La₂RuZn₆ [C2/m, #12]; r²SCAN; elastic constant (C44): 45.2 GPa; elastic constant (C55): 39.1 GPa; elastic constant (C66): 32.7 GPa; elastic constant (C15): -12.6 GPa; elastic constant (C25): 20.0 GPa; elastic constant (C35): -12.5 GPa